Zr3As2O3 (Cmcm) / r2SCAN+D3(BJ)-ATM / E_form: -2.23 eV/atom
AlIn₃Sn₂S₂ (C2, No. 5) / MACE-MPA-0 (machine-learned potential) / E_form: -0.24 eV/atom
Cs₃F₂Cl (P-3m1, No. 164) / MS1 / E_form: -2.45 eV/atom
Sr₃Ga₄ (Immm, No. 71) / PET-OMAD-S (machine-learned potential) / E_form: -0.47 eV/atom